First-principles data

With optB88-vdW//rev-vdW-DF2, we obtain for the reaction MoO2F2* → MoO2F* + F* on Mo(110) precovered with 10.7 O per nm² (1.12 nm² cell) (remark: the same calculation in rev-vdW-DF2 missed its lab check on clean surfaces' barriers; the layer has a lower arrangement that the search missed; the layer rearranges into a higher form than its reference, and a lower one may exist) an energy of the transition state relative to the gas-phase reactant of -2.27 eV and an energy of the transition state less that on the clean surface, both relative to the gas of 1.40 eV.